Zr6MoRh (I4/mmm) / r²SCAN / mean interband ε2 from 800 to 2500 nm 50
SrRh6Sn6 (Immm) / r²SCAN / mean interband ε2 from 800 to 2500 nm 21
Sc6GeAs3S2 (C2/m) / r²SCAN / mean interband ε2 from 800 to 2500 nm 9.2
La2Zn6Ga3 (P-62m) / r²SCAN / mean interband ε2 from 800 to 2500 nm 35
TiTaAl6 (P4/mmm) / r²SCAN / mean interband ε2 from 800 to 2500 nm 20
RhZn5 (Immm) / r²SCAN / mean interband ε2 from 800 to 2500 nm 23
SrMg2RhZn (P4/mmm) / r²SCAN / mean interband ε2 from 800 to 2500 nm 7.7
Cu3HfS4 (Amm2) / r²SCAN / mean interband ε2 from 800 to 2500 nm 4.6